Computed values

compound; space group; system; theory; remark; result
NbSF2; P4/mmm; -; PET-MAD-S 1.6 (machine-learned potential); -; bulk modulus 105 GPa
SnSTe; P3m1; -; r²SCAN+D3(BJ); doubtful: it includes the strain energy of another functional's geometry; formation energy -0.25 eV per atom
In2Ga4AsPSb4; P3m1; 1 + 1 superlattice; PBE+D3; -; formation energy -0.20 eV per atom
BaSrNbTiO6; P4mm; m/n superlattice, m = 1, n = 1; SevenNet-0 (machine-learned potential); -; bulk modulus 159 GPa
CdF2 (cadmium fluoride); -; 2D slab, bilayer, one layer rotated by 180°, F directly above Cd; PBE+D3(BJ); doubtful; ionization potential 8.45 eV
MnFeC2O6; R-3; m/n superlattice, m = 1, n = 1; DFT-PBEsol; not the ground state; "density 3.928 g/cm³; mean distance to the nearest neighbour 1.462 Å; lattice constant a 4.714 Å; lattice constant c 15.21 Å; mean distance from Fe to its 6 nearest neighbours 2.114 Å; mean distance from Mn to its 6 nearest neighbours 2.174 Å"
Al2AsP; P-4m2; 4 + 4 superlattice; GFN1-xTB (tight binding); -; volume 21.5 Å³ per atom
Zr2NbNiSi4; Pm; -; DFT-PBE; -; density of states within about 0.4 eV of the Fermi level 0.469 states/eV per atom
PdPb4; Ccce; -; DFT-PBEsol; -; formation energy -0.13 eV per atom
WS2 (tungsten disulfide); -; 2D slab, bilayer, 0° twist, S atop S; r²SCAN+rVV10; -; "lattice constant a 3.172 Å; mean distance to the nearest neighbour 2.408 Å; height between the outermost atoms 9.980 Å; spacing of the two layers' centres 6.853 Å"
MgZnSi2O6; Cm; m/n superlattice, m = 1, n = 1; SevenNet-l3i5 (machine-learned potential); -; volume 9.8 Å³ per atom
InSe (indium monoselenide); -; 2D slab, 2L, θ = 180°, Se-over-hollow registry; DFT-r2SCAN; -; ionization potential 5.88 eV